DFT results

With PET-OMat-S (machine-learned potential), we obtain for Al6P5As (Pmm2) (remark: without LO-TO splitting) a maximum zone-center phonon frequency (no LO-TO splitting) of 452 cm⁻¹.

Calculations on InGaAlAs3 (P3m1) with PET-OMat-S (machine-learned potential) (remark: without LO-TO splitting) yield a maximum zone-center phonon frequency (no LO-TO splitting) of 345 cm⁻¹.

Calculations on VOS (Pmn21) with MACE-MPA-0 (machine-learned potential) (remark: doubtful: it relaxed to a cell whose proportions differ from the given one's by over 8%; without LO-TO splitting) yield a maximum zone-center phonon frequency (no LO-TO splitting) of 358 cm⁻¹.

With PET-OMat-S (machine-learned potential), we obtain for CuHfTiP3 (Pmm2) (remark: without LO-TO splitting) a maximum zone-center phonon frequency (no LO-TO splitting) of 323 cm⁻¹.